Computed values

amorphous InGaZnO4 (cooled at 270 K/ps), In atom (neighbours O at 2.12, 2.18, 2.22, 2.36 and 2.41 Å; H at 2.16 Å; nearest metal Ga at 2.93 Å; 2.11 Å from the defect) at an O vacancy holding one H (charge 0; as H on metal; the missing O was bonded to 1 In, 1 Ga and 2 Zn; nearest metals Zn at 1.7 Å, In at 2.1 Å, Ga at 2.3 Å, Zn at 2.4 Å and In at 3.4 Å) by r2SCAN (remark: a learned potential made the glass; it may ionize in a larger cell; this form is never the stable one in HSE06) → s-orbital spin population in the atom's PAW sphere 0.058 electrons, spin-up minus spin-down p occupancy of the atom's PAW sphere 0.045 electrons, d contribution to the atomic spin moment inside the PAW sphere 0.007 electrons
alpha-gallium nitride, substitutional vanadium on the Ga site by DD-RSH-CAM (remark: less sure for a partly filled d or f shell; this method missed its lab check) → (+2/+1) level relative to the valence band maximum 0.99 eV, (+2/+1) level's depth below the conduction band minimum 2.64 eV, (+1/0) level relative to the valence band maximum 1.69 eV, (+1/0) level's depth below the conduction band minimum 1.94 eV
adsorbate-free Mo (110) facet, C atom (bonded to O and Co, and to 3 Mo of the surface; one of 2 alike) of intact adsorbed CoCp(CO)2, coverage 0.89 per nm² by PBEsol ΔSCF on r2SCAN+rVV10 geometries (remark: not checked against measurements) → C 1s CLS (ref. C bonded to O and Co in gaseous Co(C5H5)(CO)2, work function of the adsorbate-free surface added) -3.22 eV
hydroxylated α-Al2O3(0001) (15.3 bridging OH/nm²), ordered monolayer of the aminosilane C22H49NSi (O-H* + R-SiMe2(NMe2) → O-SiMe2R* + HNMe2, R = octadecyl) by optB88-vdW on rev-vdW-DF2 geometries (remark: not checked against measurements; a small difference, which magnifies errors) → energy change per molecule added on taking the packing density from 2.04 to 2.56 per nm² (negative if energy is released) -2.6 eV, energy change per molecule added on taking the packing density from 2.56 to 3.41 per nm² (negative if energy is released) 1.2 eV